DFT results

| Crystal | Space group | Case | Method | Magnetic moment [μB per atom] |
|---|---|---|---|---|
| Ni₂PdFe₂ | P4/mbm | (100) slab, 13.5 Å film | TASK | 1.6 |
| Co₃Ta | P6₃/mmc | (101̄0) slab, 8.8 Å film | r²SCAN | 0.7 |